Computed values

| crystal | space group | case | method | remark | result |
|---|---|---|---|---|---|
| SrCaTi2O6 | Pmc21 | (100) surface, ending in O over Ti, from the bulk band edges | DFT (r2SCAN) | - | electron affinity (EA) 4.05 eV |
| lanarkite (monobasic lead sulfate) | - | (110) face, top layer Pb, then O, from the bulk band edges | DFT (r2SCAN) | - | VBM depth below vacuum 5.71 eV |
| m-zirconia | - | strontium-on-zirconium substitution next to a titanium-on-zirconium substitution (Sr(Zr)–Ti(Zr)) | DFT (r2SCAN) | the host may rearrange around Sr_Zr–Ti_Zr(0) | metastable transition level ε(0/-1) measured from the VBM 0.72 eV |
| K6Co2O7 | P21/c | (001) surface, ending in O over K and CoO, from the bulk band edges | r2SCAN+U | - | electron affinity (EA) 2.34 eV |
| triclinic CsSnSe3 | P-1 | (100) face, top layer Se, then CsSnSe, from the bulk band edges | r2SCAN+rVV10 | - | VBM depth below vacuum 5.40 eV |
| monoclinic C6H12N2NiO6 | P2_1 | (101) face, top layer H (out of CH), then OH3 (out of CONH3), H, a half-occupied layer of H, H, CN (out of CONH3), CN, CH, 2 H, C (out of CH) and Ni, from the bulk band edges | hybrid DFT (HSE06) | - | electron affinity (EA) 1.10 eV |
| orthorhombic SrCd2 | Imma | (110) face, top layer Cd, then Sr | DFT (r2SCAN) | - | surface formation energy 0.75 J m⁻² |
| orthorhombic NbIr | Pmma | (001) face, top layer Ir, then 2 Nb | DFT (r2SCAN) | - | mean in-plane tensile surface stress 1.8 N/m |
| B1 calcium selenide | - | native selenium interstitial (Se(i)) | DD-RSH-CAM | - | transition level ε(+2/+1) measured from the VBM 0.21 eV; transition level ε(+2/+1) measured down from the CBM 3.40 eV; transition level ε(+1/0) measured from the VBM 0.59 eV; transition level ε(+1/0) measured down from the CBM 3.02 eV |
| gallium nitride (GaN) | - | tin-on-gallium substitution (Sn(Ga)), in the growth that favours it most | r2SCAN with HSE06 band edges | further charges may be stable | formation energy at the VBM for charge state +1 -0.29 eV; formation energy at the VBM for charge state 0 2.88 eV |
| Sr2Cu(BO3)2 | P21/c | (21-1) surface, ending in O (out of BO2) over O (out of BO), B (out of BO), BO (out of BO2) and Sr2O2 | DFT (r2SCAN) | - | outward relaxation of surface O atoms relative to the slab center -1.33 angstrom |
| monoclinic ZrS2Cl2 | C2/m | - | hybrid DFT (HSE06) | - | computed E_g (monolayer) 2.62 eV |